α-cristobalite SiO2(101) with 4.9 single silanols per nm², band of the Ga-O stretch of OH bonded to Ga (one mode per cell) at the reacting site after the step Ga-O-H* + HfCl4 → Ga-O-HfCl3* + HCl (earlier: GaMe3 binds at O-H and loses Me as CH4, then H2O replaces the grafted group's Me with OH, releasing CH4 (twice)), 1.6 nm² cell
functional: r²SCAN+rVV10
remark: the product may have lower forms
mean length of the stretching bonds: 1.794 Å
Cartesian force constant between the bond's two atoms (along the bond): 19.2 eV/Å²

interstitial H in amorphous In2O3 (in cells of 150 atoms), charge -1, with H bonded to In at 1.85 Å, In at 1.97 Å, and 2.46 Å from the nearest O
functional: DFT (r2SCAN)
remark: a learned potential made the glass; this method's wavenumbers just missed their lab check
highest harmonic wavenumber of H: 1571 cm-1
Bader charge of H: -0.46 e

CuBe (Pm-3m), in shear on (110) along [1-11], other stresses relaxed
functional: DFT (r2SCAN)
strain energy (at 1.4% shear strain): 0.3 meV/atom
strain energy (at 3.5% shear strain): 1.8 meV/atom
strain energy (at 7% shear strain): 6.8 meV/atom
strain energy (at 10.5% shear strain): 13.9 meV/atom
strain energy (at 12.2% shear strain): 17.9 meV/atom
strain energy (at 14% shear strain): 22.0 meV/atom

h-BN (P63/mmc), C on N's site next to Mg on B's site, at the measured lattice, charge 0, C1 symmetry, atom: the defect's C, with 2 B and 1 Mg as neighbours
functional: RPBE
single-atom (Einstein) wavenumber (stiffest axis, with all other atoms held): 1090 cm-1

aluminum nitride, complex of Ge incorporated on the Al sublattice and Ti incorporated on the Al sublattice, in its lowest form at each charge
functional: DD-r²SCAN
remark: not checked against measurements
relaxation volume (charge -1, Fermi level at the valence band top): 11.4 Å³
relaxation volume (charge -1, Fermi level at the conduction band bottom): 4.4 Å³
slope of the formation energy with tensile biaxial strain in the (001) plane (charge -1, Fermi level at the valence band top): -288 meV/%
slope of the formation energy with tensile strain under uniaxial stress along [100] (charge -1, Fermi level at the valence band top, minimum over orientations): -107 meV/%
slope of the formation energy with tensile strain under uniaxial stress along [100] (charge -1, Fermi level at the valence band top, maximum over orientations): -100 meV/%

amorphous phase of In-Ga-Zn-O with 2:1:2 cation stoichiometry, O atom (bonded to 3 In and 1 Ga at 1.89 to 2.35 Å), defect-free, quenched sample 5
functional: HSE06 on r²SCAN geometries
remark: such values missed their lab check; a learned potential made the glass
quadrupole coupling C_Q of ¹⁷O: 3.03 MHz

bare Co(0001), O atom (bonded to H, and to 3 Co of the surface) of intact adsorbed OH, coverage 1.19 per nm²
functional: PBEsol ΔSCF on r²SCAN+rVV10 geometries
core-level O 1s binding energy (from the Fermi level, calibrated to one measured line): 531.81 eV

monoclinic gallium oxide, C incorporated on the O sublattice, charge -1, spin 1/2, on the O site with 3 Ga at a mean 1.87 Å, about Cs symmetry, nucleus: Ga with 1 C at 1.87 Å and 3 O at 1.87 to 1.91 Å, 1.87 Å from the atom with the most spin, mean of 2 alike
functional: r²SCAN on HSE06 geometries
quadrupole coupling eQVzz/h of ⁶⁹Ga: -45.0 MHz
net spin on the atom (in its Voronoi cell): 0.012 electrons

a-Al2O3 with OH coverage of 7.2 nm⁻², C atom (in C2H6Al; bonded to 3 H and Al; one of 2 alike) of the adsorbed product of the step O-H* + AlMe3 → O-AlMe2* + CH4, coverage 0.90 per nm²
functional: r²SCAN ΔSCF on r²SCAN+rVV10 geometries
remark: its lab check passed, but had no case like this; one small patch, and a learned potential made the glass; the surface is metastable, as it has a lower form; the product may have lower forms
core-level C 1s binding energy (from the vacuum level of the adsorbate-free surface, calibrated to one measured line): 288.67 eV

CHCHCHCHCCH* + O* → CHCCHCHCCH* + OH* step on the (110) surface of W
functional: rev-vdW-DF2
remark: this method missed its lab check
activation barrier from the separately adsorbed reactants: 1.71 eV

oxidation of the Ge-Ge bond in the GeH(GeH3)(OH)-GeH3 cluster (a model for germanium) by H2O2 in the presence of NH3 in aqueous medium, 3 further explicit waters, etchant at 1 mol/L, its parts already together, an alternative to the lowest path found, multistep oxidation
functional: ωB97M-V/SMD//B3LYP-D4
remark: this method missed its lab check; ωB97M-V's barriers for Ge and SiGe are far above those from measured etch rates
Gibbs energy barrier at 25 °C (largest rise from the reactants or any minimum reached first): 118.6 kJ/mol

trimolybdenum silicide (Pm-3n, No. 223), vacancy-mediated migration of K, on Mo's site, paired with a vacancy of Mo
functional: RPBE on r²SCAN geometries
remark: not checked against measurements
solute-vacancy binding energy (positive if they attract): 2.33 eV

threefold-coordinated N with a dangling bond (bonded to three Ga) near the HfO2/GaN(0001) interface, 1.2 Å into the GaN from interface 2, the N face, (000-1), of GaN against HfO2, total charge 0, reaction: N-H → bare N + H on a nearby anion
functional: RPBE + transition-state theory with a kT/h prefactor
remark: one path at one site in one model; not checked against measurements
log10 of the zero-point-corrected forward rate per second (at 125 °C): -6.1
log10 of the zero-point-corrected forward rate per second (at 400 °C): 1.9

adsorbed H atom on the Si-terminated NiSi2(111) surface precovered with 5.2 Cl atoms/nm², 1.15 nm² cell
functional: RPBE//rev-vdW-DF2
remark: the same calculation in rev-vdW-DF2 missed its lab check on clean surfaces
formation energy (against H2(g)): -0.15 eV
change in adsorption energy from the clean surface (positive if weaker): 0.07 eV

the second transition state in the aqueous cleavage of the Si-N bond of Si(OSi(OH)3)(OH)2-NHSiH3 (a cluster model of nitride with silica on it) by H2PO4⁻, 3 further explicit waters, etchant at 1 mol/L, associative path; at this point: Si-N breaks
functional: B3LYP-D4/C-PCM
Si-N distance (bond to the leaving group): 2.482 Å
magnitude of the imaginary frequency: 142 cm-1

aqueous conversion of [Fe(NH2OH)2(H2O)4]²⁺ (octahedral, quintet, ligand bound by 1 O on N and 1 amine N, protonated at O on N and amine N) to [Fe(NH2OH)2(H2O)4]²⁺ (octahedral, quintet, ligand bound by 2 O on N, protonated at amine N ×2), ligand, in any protonation state: hydroxylamine
functional: LC-ωPBE-D3(BJ)/SMD//B3LYP-D4 with no outer waters
remark: not checked against measurements
standard Gibbs energy change at 25 °C: 15.2 kJ/mol

monoclinic HfO2 (P21/c), C on O's site next to Zr on Hf's site, charge +3, spin 1/2, on the O site with 3 Hf at a mean 2.08 Å, about C1 symmetry, nucleus: Hf with 7 O at 2.07 to 2.20 Å, 2.91 Å from the atom with the most spin
functional: r²SCAN on HSE06 geometries
remark: the isotropic part lacks core polarization
isotropic ¹⁷⁷Hf hyperfine coupling a: 15.0 MHz
axial ¹⁷⁷Hf hyperfine coupling b (A∥ = a + 2b): 1.67 MHz

Si(111)-2×2 with adatoms plus rest atoms, clean, surface Si atom (bonded to 3 Si; 1.1 Å below the adsorbate-free surface's top heavy atom) beside intact adsorbed acetic acid, coverage 0.65 per nm²
functional: r²SCAN+rVV10
remark: the real surface's full reconstruction is left out; at best metastable, as a reacted form is lower; a bond of the surface opens
shortest bond length Si-Si: 2.33 Å
longest bond length Si-Si: 2.38 Å

4H-silicon carbide (P63mc, No. 186), complex of Cl incorporated on the C sublattice and a N interstitial defect, in its lowest form at each charge
functional: DD-r²SCAN
remark: not checked against measurements
relaxation volume (charge -1, Fermi level at the valence band top): 17.6 Å³
relaxation volume (charge -1, Fermi level at the conduction band bottom): 17.1 Å³
slope of the formation energy with tensile biaxial strain in the (001) plane (charge -1, Fermi level at the valence band top): -563 meV/%
slope of the formation energy with tensile strain under uniaxial stress along [100] (charge -1, Fermi level at the valence band top, minimum over orientations): -334 meV/%
slope of the formation energy with tensile strain under uniaxial stress along [100] (charge -1, Fermi level at the valence band top, maximum over orientations): -4 meV/%

O3 adsorbed on Ru(0001) precovered with 1.3 chd per nm², 1.59 nm² cell, chd: 1,3-cyclohexadiene
functional: r²SCAN+rVV10//rev-vdW-DF2
remark: the same calculation in rev-vdW-DF2 missed its lab check on clean surfaces; includes a transfer of charge that depends on the cell, and is probably overstated; an adsorbed state may be short-lived; only a state on top of the layer, and a chemisorbed one may have been missed; it may split as it lands; the search may have missed a lower arrangement of the layer
adsorption energy (negative if bound): -0.99 eV

Si dangling bond (backed by three O) with added S near the interface of SiO2 on Si0.75Ge0.25(110) strained to Si, 4.3 Å into the amorphous SiO2 from interface 2
functional: hybrid DFT (HSE06)
remark: one site in one model
net spin moment (charge state 0): 1 μB
length of the S atom's shortest bond, to Si (charge state 0): 2.084 Å
intrinsic atomic orbital (IAO) charge of the S atom (charge state 0): -0.20 e
largest Hirshfeld spin of one atom, on S (charge state 0): 0.81 μB

the reaction SiH3Cl* → SiH3* + Cl* on Si-terminated tetragonal MoSi2(112) precovered with 5.6 I per nm², 1.24 nm² cell
functional: RPBE//rev-vdW-DF2
remark: the barrier may be too high, as the path starts above the reactants' lowest state; the surface itself rearranges; the layer rearranges into a higher form than its reference, and a lower one may exist; the search may have missed a lower arrangement of the layer
energy of the transition state relative to the gas-phase reactant: 2.70 eV

C (Fd-3m), Zr on C's site, charge -1, spin 1/2, about D2d symmetry, nucleus: Zr with 12 C at 1.93 to 2.60 Å, part of the defect and with the most spin
functional: PBEsol on HSE06 geometries
remark: hardly checked against measurements for such a metal; the orbital term is left out, and may be large; the isotropic part lacks core polarization
axial ⁹¹Zr hyperfine coupling b (A∥ = a + 2b): 13.1 MHz

Ce-doped ZnO (P63mc, 2.08% of Zn sites substituted, 8.8×10²⁰ cm⁻³), periodic array of neutral dopants, at the undoped r2SCAN lattice, site symmetry m, no spin-orbit coupling
functional: TASK on r²SCAN geometries
remark: not checked against measurements; another form is close in energy, and other methods may prefer it; the relaxation didn't fully converge
Fermi level above the conduction band edge (undoped host with as many electrons in rigid bands): 0.979 eV
density of states at the Fermi level (undoped host with as many electrons in rigid bands): 1.7e+21 per eV per cm³